formula & case & method & remark & ⁶⁷Zn NQCC (C_Q) [MHz] \\
\hline
reduced-density amorphous InGaZnO$_{4}$ (ρ = 4.75 g cm⁻³) & Zn atom (bonded to 4 O; 3.73 Å from the defect) at interstitial H (charge -1; as H on metal; nearest metals In at 1.7 Å, Ga at 2.8 Å, Ga at 3.5 Å and Zn at 3.7 Å) & HSE06 on r2SCAN geometries & such values missed their lab check; a learned potential made the glass; usually not the lowest form at this charge & 44.4 \\